[GGA-PBEsol] TiMnIrSn in F-43m, (110) surface, 6.5 Å film (remark: doubtful): surface energy γ = 1.8 J m-2